Simulation summary

According to DFT-r2SCAN, ZrSc intermetallic (space group #51) (3 + 3 superlattice) (remark: doubtful) has a resistivity at 300 K of 132 μΩ cm.
According to DFT-PBEsol, MgTaZn2 intermetallic (space group #225) (remark: doubtful: two programs disagree under PBEsol) has a resistivity at 300 K of 33 μΩ cm.
According to DFT-r2SCAN, the tantalum molybdenum carbide TaMoC2 (space group #174) has a resistivity at 300 K of 85 μΩ cm.
At the DFT-r2SCAN level, AgCu2InS4 (space group I-42m) (on the lattice of AgCu2GaS4) shows a resistivity at 300 K of 46 μΩ cm.
At the DFT-PBEsol level, Pt2CuAl intermetallic (space group #123) shows a resistivity at 300 K of 12 μΩ cm.
According to DFT-r2SCAN, Hf2SnN MAX phase (space group P63/mmc) has a resistivity at 300 K of 18 μΩ cm.
According to DFT-r2SCAN, Ti3Cu (space group Pm-3n) (on the lattice of Ti3Pd) has a resistivity at 300 K of 57 μΩ cm.
According to DFT-r2SCAN, BaAl2 intermetallic (space group #227) has a resistivity at 300 K of 33 μΩ cm.
According to DFT-r2SCAN, Nb4CN (space group #164) has a resistivity at 300 K of 23 μΩ cm.
According to DFT-PBEsol, the calcium yttrium boride CaYB4 (space group #191) (on the lattice of CaScB4) has a resistivity at 300 K of 24 μΩ cm.
At the DFT-r2SCAN level, NiIr5 intermetallic (space group #187) shows a resistivity at 300 K of 14 μΩ cm.
At the DFT-PBEsol level, TaNbIn intermetallic (space group #107) shows a resistivity at 300 K of 28 μΩ cm.
At the DFT-r2SCAN level, Hf4AsSnN2 (space group #187) shows a resistivity at 300 K of 22 μΩ cm.
At the DFT-r2SCAN level, Ti4AlSiC2 (space group #187) shows a resistivity at 300 K of 19 μΩ cm.
At the DFT-r2SCAN level, LaZr2Ir2 intermetallic (space group #139) shows a resistivity at 300 K of 37 μΩ cm.
According to DFT-PBEsol, cobalt distannide (space group #140) has a resistivity at 300 K of 13 μΩ cm.